DFT results

HSE06 run on V_O + 2 H near the a-HfO₂/a-InGa₃Zn₂O₈ interface, depth in a-HfO₂ = 0.2 Å, relative to interface 1 (remark: one site in one model; includes a wider rearrangement of the stack; a lower structure may be missing; the passivant doesn't stay bonded at the defect; not checked against measurements) finished: binding energy (positive if bound) relative to 2 separate atoms of interstitial H 3.8 Å into the amorphous HfO2 (Fermi level at the VBM of amorphous InGa3Zn2O8) = -0.73 eV, binding energy (positive if bound) relative to 2 separate atoms of interstitial H 3.8 Å into the amorphous HfO2 (Fermi level at mid-gap of amorphous InGa3Zn2O8) = -0.73 eV, binding energy (positive if bound) relative to 2 separate atoms of interstitial H 3.8 Å into the amorphous HfO2 (Fermi level at the CBM of amorphous InGa3Zn2O8) = -0.73 eV